Within r2SCAN+rVV10, a Si atom (in C6H15O3Si; bonded to 3 O, and to O of the surface) of the adsorbed product of the step O-H* + Si(OEt)4 → O-Si(OEt)3* + EtOH on non-crystalline SiO2 carrying 4.1 OH per nm² of surface (adsorbed at an areal density of 0.69/nm²) (remark: one small patch, and a learned potential made the glass; the surface is metastable, as it has a lower form; the product may have lower forms) is found to have a smallest bond length d(Si–O) of 1.62 angstrom, a longest Si–O bond length of 1.64 angstrom, an adsorbate–substrate bond distance d(Si–O) of 1.62 angstrom and a height relative to the topmost heavy atom of the surface before adsorption of 0.2 angstrom.
Within r²SCAN, a Ga atom (bonded to 5 O; 3.06 Å from the defect) at an O vacancy holding one H (charge +1; as H on metal; the missing O was bonded to 3 In and 1 Ga; nearest metals Ga at 1.9 Å, In at 2.2 Å, In at 2.5 Å, In at 2.8 Å and In at 3.2 Å) in non-crystalline In-Ga oxide of metal composition In:Ga = 1:1 (remark: such values missed their lab check; a learned potential made the glass) is found to have a ⁷¹Ga quadrupolar coupling constant C_Q of 16.8 MHz and an asymmetry parameter of the nuclear quadrupole interaction of 0.80.
the gas-phase ion-pair formation e⁻ + isoprene → CH3CCH2⁺ + C2H3⁻ + e⁻ (parent molecule: 2-methyl-1,3-butadiene) was studied in CCSD(T)//ωB97X-D3(BJ) (remark: not checked against measurements), where its thermochemical threshold at 0 K equals 11.70 eV.
The removal of one surface atom as TiCl(g) on initially bare (100) surface of TiN after replacing 1.4 N per nm² with 3 Cl each (0.71 nm² supercell) was studied in RPBE//r2SCAN+rVV10 (remark: not checked against measurements; an upper bound), where its lowest removal energy found among the sites, with any ligands supplied by the surface equals 6.39 eV.
Within r²SCAN, W_Hf in monoclinic HfO2 (P2_1/c, no. 14) (total magnetic moment 0 μB for q = +2 and 1 μB for q = +1) is found to have a mass-weighted structural difference ΔQ = (Σ mi ΔR_i²)^½ between charge states +2 and +1 of 1.53 amu^½ Å and a largest shift in atomic position between the relaxed +2 and +1 charge states of 0.11 angstrom.
SiH2N(C(CH3)(NCH3))(CH3)* → SiHN(C(CH3)(NCH3))(CH3)* + H* on the Si-terminated IrSi(011) surface (b < a < c) was studied in r2SCAN+rVV10//rev-vdW-DF2 (remark: the same calculation in rev-vdW-DF2 missed its lab check; the saddle has no imaginary mode on a rigid slab; the barrier may be too low, as DFT didn't follow the whole path), where its activation energy from the adsorbed reactant equals 0.42 eV.
Within r2SCAN+rVV10//rev-vdW-DF2, CO(ad) → C(ad) + O(ad) on Mo(110) (CO precoverage: 12.5 nm⁻²) (supercell area of 1.12 nm²) (remark: the same calculation in rev-vdW-DF2 missed its lab check on clean surfaces' barriers; the barrier may be too high, as the path starts above the reactants' lowest state) is found to have an activation energy from the adsorbed reactant of 1.74 eV, a reverse reaction barrier with respect to separately adsorbed products of 2.81 eV, a transition-state level on the energy profile, with the gas-phase reactant as zero of 0.18 eV and a difference in gas-referenced transition-state energy between the covered and clean surfaces (covered − clean) of 1.44 eV.
HfCl4 adsorbed on a full inhibitor layer of 3-hexyne (bound by hexyne → C6H9* + H*; 2.6 per nm²), less one molecule per cell, on bare C54-phase TiSi2(001) (surface cell area 1.57 nm²) was studied in transition-state theory on r2SCAN+rVV10 (remark: not checked against measurements; the slab has a lower form; with estimated vibrations), where its Ea(molecular desorption, 250 °C) in the Arrhenius rate law equals 3.22 eV, its base-10 logarithm of the Arrhenius A factor for non-dissociative desorption in s⁻¹ at 250 °C equals 17.6, its log10 of the molecular desorption rate constant in s⁻¹ at 150 °C equals -20.8, its log10 of the molecular desorption rate constant in s⁻¹ at 250 °C equals -13.4 and its log10 of the molecular desorption rate constant in s⁻¹ at 350 °C equals -8.4.
the gas-phase reaction MoOCl4 + C6H5OH → Mo(OC6H5)(OH)Cl4 (second reactant: a molecular model of a phenolic hydroxyl; surface modeled: an oxidised carbon mask, or a resist) was studied in ωB97X-D3(BJ), where its Mo partial charge in the first reactant (Hirshfeld scheme) equals 0.82 e, its reacting H-O bond distance in reactant 2 equals 0.96 angstrom and its H-O Mayer BO (reacting bond, reactant 2) equals 0.96.
solid Ni(C7H14NS2)2 (C7H14NS2 has SMILES CCCN(CCC)C(=S)[S-]) (molecular crystal, P-1, Z = 2 (primitive cell), ordered model of the disordered structure) was studied in r2SCAN+rVV10//rev-vdW-DF2 (remark: the same calculation in rev-vdW-DF2 missed its lab check on differences between like compounds; melting and decomposition are ignored; a very soft mode may overstate the entropy and pressure), where its log10 vapour pressure (Pa) at 25 °C equals -11.9, its log10 vapour pressure (Pa) at 200 °C equals -0.1, its log10 vapour pressure (Pa) at 250 °C equals 1.8, its log10 vapour pressure (Pa) at 300 °C equals 3.4 and its temperature at which the vapour pressure of the solid reaches 1 Torr equals 533 K.
Within HSE06, wurtzite Al0.83Sc0.17N with In on 16.7% of the cation sites (stress-free, one quasi-random Al32Sc8In8N48 cell, single domain) (remark: not checked against measurements) is found to have a piezoelectric stress constant e33 of 1.70 C/m2, a piezoelectric stress constant e31 of -0.63 C/m2, a piezoelectric stress constant e15 of -0.33 C/m2 and an effective thin-film piezoelectric coefficient e31,f of -1.35 C/m2.
Within HSE06 on r2SCAN geometries, an interstitial Bi atom in OSG (SiCOH) with two methyl groups per three Si atoms (ensemble mean over amorphous models, lowest-energy site in each) (remark: not checked against measurements; the glass is a bond-switching model) is found to have an ε(+2/+1) − Ev of 1.46 eV, an ε(+1/0) − Ev of 3.31 eV and an ε(0/-1) − Ev of 5.55 eV.
HF-induced splitting of SiH2(OH)-GeH3 (SiGe model cluster) at its Si–Ge bond under aqueous conditions (associative pathway, 3 additional explicit waters, etchant concentration 1 mol/L) was studied in LC-ωPBE-D3(BJ)/SMD//B3LYP-D4 (remark: this method missed its lab check), where its ΔG of the reactant complex vs. separated reactants (25 °C) equals 19.7 kJ/mol, its ΔG for forming the first intermediate, an adduct, from the separate reactants at 25 °C equals 55.3 kJ/mol, its free energy of the second transition state (Si–Ge bond breaking) relative to the isolated reactants at 25 °C equals 81.9 kJ/mol, its free energy of intermediate 2, with the bond cleaved and a new group on the centre, relative to the isolated reactants at 25 °C equals 71.6 kJ/mol and its ΔG of the product complex vs. separated reactants (25 °C) equals -79.1 kJ/mol.
Mn on Ru's site at the prismatic ⟨a⟩ edge dislocation in Ru (P6_3/mmc, no. 194) (Burgers vector b = 1/3⟨11-20⟩, dislocation line ∥ [0001], glide plane (1-100), defect spacing along the line 8.5 Å) was studied in PBEsol, where its dNN(Mn) in the bulk equals 2.6 angstrom, its net charge on the manganese atom from Löwdin population analysis, in the bulk equals 0.34 e and its Hirshfeld moment on the Mn atom in the bulk crystal equals 0.48 Bohr magnetons.
magnesium at the commensurate interface between Cu(111) and the Ta-terminated (0001) surface of trigonal Ta2N (one solute per 0.72 nm² of interface, lattice-matched at 13:9 surface cells with a 13.9° twist, mismatch strain of -1.2% and -1.2% taken up by Ta2N) was studied in r²SCAN (remark: not checked against measurements; an idealized interface, with no sites tried inside the Ta2N), where its minimum segregation energy over all sites, relative to a substitutional site in bulk Cu (negative if bound) equals -0.13 eV.
Within PBEsol ΔSCF on r2SCAN+rVV10 geometries, a Si atom (in C3H9Si; bonded to 3 C, and to Ir of the surface) of the adsorbed product of the step SiHMe3 → SiMe3* + H* on bare Ir(111) (coverage 0.98 per nm²) (remark: not checked against measurements; the product may have lower forms) is found to have a core-level Si 2p3/2 binding-energy shift (relative to Si bonded to H and 3 C in gaseous SiHMe3, after adding the adsorbate-free surface's work function) of -1.46 eV.
Within r2SCAN-D4//ωB97X-D3(BJ), gaseous Si(NEt2)(OMe)2 (name: (diethylamido)dimethoxosilicon) (remark: not checked against measurements) is found to have an IP_vert of 6.96 eV, an adiabatic IP of 5.63 eV, an E(neutral) − E(anion) with both at the neutral equilibrium geometry of 0.26 eV, an adiabatic electron affinity (EA_a) of 1.15 eV and a VDE (anion) of 1.92 eV.
An O atom (bonded to 2 In and 2 Zn; 3.11 Å from the defect) at an O vacancy (charge 0; the missing O was bonded to 2 In and 2 Zn; nearest metals Zn at 1.8 Å, In at 1.9 Å, Zn at 2.2 Å, In at 2.5 Å and In at 2.9 Å) in a-In–Ga–Zn–O with cation ratio In:Ga:Zn = 2:1:2 was studied in LAK on r2SCAN geometries (remark: such values missed their lab check; a learned potential made the glass; it may ionize in a larger cell), where its ¹⁷O quadrupolar coupling constant C_Q equals -2.03 MHz.
An In atom (bonded to 5 O at 2.09 to 2.21 Å) in amorphous In-Ga-Zn oxide (In:Ga:Zn = 3:2:1) (defect-free, quenched sample 2) was studied in r²SCAN (remark: such values missed their lab check, which had only other elements; a learned potential made the glass; the sign means little, as η is near 1), where its quadrupole coupling constant C_Q of ¹¹⁵In equals -245 MHz and its asymmetry parameter of the nuclear quadrupole interaction equals 0.96.
Within PBEsol (partly with r2SCAN force constants) + T-matrix and Boltzmann transport, La_C in cubic diamond (C) (N_defect = 1e20 cm^-3, charge state -1, free-carrier scattering omitted) (remark: the same calculation in r2SCAN missed its lab check on dopants that give free carriers; from a small supercell, whose images affect the defect strongly) is found to have an avg. phonon-defect relaxation rate 1/τ_def (f = 4 THz) of 1700 ns⁻¹, an avg. phonon-defect relaxation rate 1/τ_def (f = 6 THz) of 49 ns⁻¹, an avg. phonon-defect relaxation rate 1/τ_def (f = 8 THz) of 41 ns⁻¹, an avg. phonon-defect relaxation rate 1/τ_def (f = 12 THz) of 76 ns⁻¹, an avg. phonon-defect relaxation rate 1/τ_def (f = 16 THz) of 150 ns⁻¹ and an avg. phonon-defect relaxation rate 1/τ_def (f = 24 THz) of 160 ns⁻¹.
Within r2SCAN+rVV10 with PBEsol's Born charges and ε∞, perovskite BaTiO3 ((110) film at -2% biaxial strain, space group Amm2, pseudocubic axes a ≤ b, single domain at 0 K and fixed strain) (remark: this method missed its lab check; the cell is polar, so this may be a frozen ferroelectric's response; r2SCAN+rVV10 missed a lab check of how strain shifts anatase's soft mode) is found to have an electric-field-induced polarisation at 1 MV/cm along the softer of the two film-normal directions of 3.18 μC cm⁻² and a stored energy density at an out-of-plane field of 1 MV/cm in the softer direction of 1.62 J/cm³.
Within rev-vdW-DF2, atomic S adsorbed on clean Cu(111) (areal density of adsorbates: 1.14 nm⁻²) is found to have a shortest S(adsorbate)-Cu(surface) bond length of 2.22 angstrom.
Interstitial Cu in zinc-blende GeSi (F-43m) (ordered model, charge +1) was studied in HSE06 (remark: its small supercell probably lowers the symmetry), where its on-site spring constant k_min of copper in the most compliant direction equals 2.4 eV/Å², its middle eigenvalue of the on-site force-constant matrix of Cu equals 2.4 eV/Å² and its maximum principal value of the onsite force-constant tensor Φii of the copper atom equals 2.5 eV/Å².
Within ωB97M-V//ωB97X-D3(BJ), gaseous ZnEt(OtBu) (name: (tert-butoxo)(ethyl)zinc) (remark: not checked against measurements) is found to have an IP_vert of 9.05 eV and an adiabatic IP of 8.63 eV.
Within harmonic transition-state theory on r2SCAN+rVV10//rev-vdW-DF2, the reaction cyclo[C(CH2CH3)(SiCl)CHCHCHCH]* → (EtCp)* + SiCl* on Ru/Si-terminated CsCl-type RuSi(110) (remark: the same calculation in rev-vdW-DF2 missed its lab check on barriers) is found to have a base-10 logarithm of the forward reaction rate constant in s⁻¹ at 200 °C of 6.0, a base-10 logarithm of the forward reaction rate constant in s⁻¹ at 300 °C of 7.4, a base-10 logarithm of the forward reaction rate constant in s⁻¹ at 400 °C of 8.3 and a log₁₀(k_−1/s⁻¹), reverse step, per site with θ = 1 for each reacting adsorbate, T = 300 °C of 7.4.
the aqueous equilibrium [In(H2O)6]³⁺ + C6H4N3⁻ ⇌ [In(C6H4N3)(H2O)6]²⁺ (ligand, in any protonation state: benzotriazole) was studied in r2SCAN-D4/SMD//B3LYP-D4 with no outer waters (remark: the same calculation in ωB97M-V/SMD missed its lab check; the method's mean absolute error on like measurements is 8.8 log units), where its base-10 logarithm of the binding constant K at 25 °C equals 10.0.
Within rev-vdW-DF2//r2SCAN+rVV10, the etch step *RhF2 + *F → RhF3(g) (the Rh is an adatom, and takes F from the terrace) on Rh(111) with 1.0 F/nm² on the terrace (0.99 nm² supercell) (remark: not checked against measurements; a higher saddle may lie on the way; a structure isn't fully relaxed; its electronic state is in doubt; r2SCAN+rVV10's magnetism here may be an artefact; the open-shell product is less sure) is found to have an overall energy barrier, desorption included (largest energy rise from any state to any later state) of 3.71 eV.
Within r2SCAN+rVV10, the band of the bend of OH bonded to two Al (the 5th highest in wavenumber of 6 such; one mode per cell) on amorphous Al2O3 surface carrying 7.2 × 10¹⁴ OH/cm² (1.1 nm² surface cell) (remark: such values missed their lab check in r2SCAN+rVV10; one small patch, and a learned potential made the glass) is found to have a harmonic frequency of 875 cm⁻¹ and a harmonic wavenumber after deuteration (H → D) of 691 cm⁻¹.
perovskite SrTiO3 with 1 In_Ti and 1 Nb_Ti substitutions in 4 formula units (lowest-energy config. found, stress = 0, SG P1, pseudocubic a ≤ b ≤ c) was studied in PBEsol (remark: not checked against measurements), where its lattice constant a equals 3.963 angstrom, its lattice parameter b equals 3.974 angstrom, its cell length c equals 3.988 angstrom, its V per formula unit equals 62.81 Å³, its mean metal–anion–metal bridging angle between octahedra equals 163.2 degrees and its max. cell-angle deviation from 90° equals 0.2 degrees.
Within r2SCAN+rVV10 on rescaled r2SCAN geometries, C_i in Ta (Im-3m, no. 229) (lowest-energy site, C coordinated by 6 Ta, relative to C in diamond) (remark: the same calculation in r2SCAN missed its lab check on heats of solution) is found to have an energy of solution ΔE_sol (ZPE not included) of -1.24 eV.
Within optB88-vdW//PBE0-D3(BJ), the gas-phase reaction SiF2(CH3)2 → SiF2(CH2)(CH3) + H (remark: not checked against measurements) is found to have a heat of reaction, ΔH, at 298 K of 422.6 kJ/mol.
The etch step (*Si)(*SiH)SiH2 + H(g) → (*SiH)SiH3 + *Si• (H• breaking the Si-Si back bond; once the site has reacted with 1 H2) on (110)-oriented silicon in which every top surface atom carries one H atom (cell area 1.25 nm²) was studied in r2SCAN+rVV10 (remark: its k-points omit Γ, so the gap may be too wide), where its E_HOMO (slab, before reaction, vs. vacuum) equals -5.32 eV and its lowest unoccupied orbital energy of the initial slab on the absolute vacuum scale equals -3.25 eV.